When bis(cyclopentadienyl)ruthenium adsorbed on a full inhibitor layer of butylphosphonic acid (bound by BuPO3H2 → PC4H10O3* + ½ H2; 5.7 per nm²) on bare Ru(0001) (1.57 nm² cell) is calculated with r2SCAN+rVV10 (remark: the reference layer relaxed to a lower form), the shortest H···H distance between the molecule and an inhibitor is 2.16 Å, the Δz of the precursor's Ru from the undisturbed layer's top heavy atom, positive above it is 2.2 Å and the q_Bader of the adsorbed molecule is 0.01 e.